Simulation summary

TaSiGe2 (P-4m2) by DFT-PBEsol → density of states within about 0.2 eV of the Fermi level 0.751 states/eV per atom, mean Fermi velocity 3.400 10⁵ m/s
WNbS4, sheet by DFT-PBE → density of states within about 0.2 eV of the Fermi level 0.446 states/eV per atom
CrW2CN2 (Amm2) by DFT-PBE → density of states within about 0.2 eV of the Fermi level 0.474 states/eV per atom
rocksalt CdTe (Fm-3m) by DFT-PBEsol → density of states within about 0.2 eV of the Fermi level 0.440 states/eV per atom, mean Fermi velocity 6.065 10⁵ m/s
gold indium selenide (AuInSe2) (I4/mcm), at the lattice parameters of TlInSe2 by DFT-PBEsol (remark: doubtful) → density of states within about 0.2 eV of the Fermi level 0.228 states/eV per atom
molybdenum platinum selenide (MoPt2Se6) (P-3m1) by rev-vdW-DF2 (remark: doubtful) → density of states within about 0.2 eV of the Fermi level 0.260 states/eV per atom
hafnium cobalt platinum silicide (Hf2CoPt2Si4) (Imm2) by DFT-PBE → density of states within about 0.2 eV of the Fermi level 0.535 states/eV per atom
tantalum niobium phosphide (TaNb3P4) (Pmm2) by DFT-PBEsol (remark: doubtful: the k-mesh, or the interpolation on it, may be too coarse) → density of states within about 0.2 eV of the Fermi level 0.110 states/eV per atom
Tl (P63/mmc) by DFT-r2SCAN → density of states within about 0.2 eV of the Fermi level 0.431 states/eV per atom, mean Fermi velocity 11.10 10⁵ m/s
Zr3CN2 (Immm), shear strain of +1.2% between the [001] and [010] directions by DFT-r2SCAN → density of states within about 0.2 eV of the Fermi level 0.276 states/eV per atom, energy relative to the unstrained cell 0.876 meV/atom, shear stress 1.886 GPa
tetragonal WSi2 (I4/mmm), -3% [100] uniaxial strain by WC → density of states within about 0.2 eV of the Fermi level 0.113 states/eV per atom
ZrTaSe4 (P-3m1), on the lattice of ZrPtSe4 by DFT (LDA) → density of states within about 0.2 eV of the Fermi level 0.512 states/eV per atom